First-principles data

compound, symmetry, functional, remark, "energy of mixing ΔE_mix (reference states: RbAuS2O8 and RbAuSe2O8, both in space group P-1) [meV/atom]"
RbAuSeSO8, "P1, triclinic", r²SCAN+D4, doubtful: it includes the strain energy of another functional's geometry, 1.771